First-principles data

When TiTa5 (P2/m) is calculated with rev-vdW-DF2, the average DOS within approximately ±0.4 eV of the Fermi level is 1.417 states/eV per atom. We ran GGA-PBEsol on MgSc2Zr (P4mm) and found that its bulk modulus is 60 GPa. We ran r²SCAN+rVV10 on Au2CuTa4 (#65) and found that its average DOS within approximately ±0.2 eV of the Fermi level is 0.700 states/eV per atom. We ran HSEsol on ZnGeO3 (zinc metagermanate) (#38) (+3% [010] uniaxial strain, lateral dimensions fixed) and found that its calculated VBM–CBM gap is 3.12 eV. When beta-rubidium silanide is calculated with HSE06, the calculated Eg^dir is 3.126 eV. We ran HSE06 on Br5Cs2ITh (#107) (-1.6% [100] uniaxial strain) and found that its mean atomic volume is 43.7 Å³ per atom. We ran r²SCAN on AsBa4 (#221) and found that its a-axis length is 6.564 Å, its theoretical density is 3.665 g/cm^3 and its average nearest-neighbour interatomic distance is 3.554 Å. We ran AM05 on Hf2Si (dihafnium silicide) (#140) (-2% [110] uniaxial strain) and found that its average DOS within approximately ±0.2 eV of the Fermi level is 0.430 states/eV per atom, its strain energy is 5.647 meV/atom and its stress along the uniaxial loading direction (positive for tension) is -5.031 GPa.